Calculated properties

bare Cu(100), ordered monolayer of the amine C4H11N (R-NH2 → RNH2*, R = butyl), 5.26 molecules per nm², 2 per cell / rev-vdW-DF2 (remark: this kind of calculation missed its lab check; such changes were mostly too negative) / change in work function on coating: -2.92 eV
α-Al2O3 (surface orientation (0001), no adsorbates), ordered monolayer of the phosphonic acid C18H39O3P (R-PO(OH)2 → RPO3H* + H*, R = octadecyl, H* on a surface anion), coverage 2.56 molecules nm⁻², 1 per surface cell / BEEF-vdW on rev-vdW-DF2 geometries (remark: this kind of calculation missed its lab check; such changes were mostly too negative; protons moved, so the layer isn't quite the equation's product; includes a rearrangement of the surface) / change in work function on coating (the step in the vacuum level, with no band bending): -0.24 eV
clean (001) surface of monoclinic HfO2, ordered monolayer of the amine C10H6F17N (R-NH2 → RNH2*, R = 1H,1H,2H,2H-perfluorodecyl), coverage 2.53 molecules nm⁻², 2 per surface cell / optB88-vdW on rev-vdW-DF2 geometries (remark: this kind of calculation missed its lab check; such changes were mostly too negative; includes a rearrangement of the surface) / change in work function on coating (the step in the vacuum level, with no band bending): -0.76 eV
Mo(110) (clean surface), ordered monolayer of the amine C4H11N (R-NH2 → RNH2*, R = butyl), coverage 4.77 molecules nm⁻², 1 per surface cell / r2SCAN+rVV10 on rev-vdW-DF2 geometries (remark: this kind of calculation missed its lab check; such changes were mostly too negative) / change in work function on coating: -2.76 eV
clean anatase TiO2(101) surface, ordered monolayer of the sulfonic acid C8H18O3S (R-SO3H → RSO3* + H*, R = octyl, H* on a surface anion), coverage 2.58 molecules nm⁻², 1 per surface cell / r2SCAN+rVV10 on rev-vdW-DF2 geometries (remark: this kind of calculation missed its lab check; such changes were mostly too negative) / change in work function on coating (the step in the vacuum level, with no band bending): -0.15 eV
W(110) (clean surface), ordered monolayer of the thiol C8H18S (R-SH → RS* + ½ H2, R = octyl), coverage 4.04 molecules nm⁻², 2 per surface cell / r2SCAN+rVV10 on rev-vdW-DF2 geometries (remark: this kind of calculation missed its lab check; such changes were mostly too negative) / change in work function on coating: -2.17 eV